Within r²SCAN, tetragonal Zr3S in P42/n is found to have a lowest plasma frequency of any direction of 1.56 eV, a highest plasma frequency of any direction of 1.61 eV, a plasma frequency along a of 1.56 eV, a plasma frequency along b of 1.56 eV, a plasma frequency along c of 1.61 eV and a root-mean-square Fermi velocity of 1.74 10⁵ m/s.